- BaBi2Se4 [R-3m], at the lattice parameters of BaBi2S4: r²SCAN+rVV10 lowest optical phonon frequency at Γ (imaginary shown as negative) 36.71 cm-1
- orthorhombic barium indate, +2% biaxial (001) strain at constant perpendicular cell length: DFT-PBEsol (remark: doubtful) average high-frequency dielectric constant 4.747, n∞ (orientational average) 2.179
- BiCsF6K2 [R3], at 6 GPa: evGW@r²SCAN calculated Eg (direct) 8.737 eV
- AsSbSnZn [Cc]: r²SCAN+SOC (remark: doubtful: it includes the strain energy of another functional's geometry) E_form -0.2 eV/atom
- HgSSeZn [Cc], +2.4% [010] uniaxial strain, lateral dimensions fixed: MACE-MPA-0 (machine-learned potential) E(ε) − E(0) 3.680 meV atom⁻¹, applied uniaxial stress (σ > 0 for tension) 1.921 GPa
- MnO6Pd2Pt [Cmmm], +1.5% biaxial (001) strain at constant perpendicular cell length: DFT-PBEsol net spin moment 0.3 μB/atom
- lead(IV) sulfide [I4/mcm]: hybrid DFT (HSE06) E_form -0.3 eV/atom
- SrMgO4 [C2]: r²SCAN+D3(BJ)-ATM static dielectric constant 8